Ba2IrH5 (P4/nmm) / r²SCAN with the gap of HSE06, with independent particles / thin-film extinction coefficient (k) at λ = 248 nm 0.79 / Re(ñ) of the film at 248 nm 2.31
o-trizirconium tetranitride / r²SCAN with the gap of HSE06, with independent particles / thin-film extinction coefficient (k) at λ = 248 nm 1.47 / Re(ñ) of the film at 248 nm 2.99